GeSeTe (space group P3m1)
functional: DFT-LDA
DOS within ~0.4 eV of EF: 0.558 states/eV per atom
maximum phonon frequency at Γ (simulation cell): 188.2 cm^-1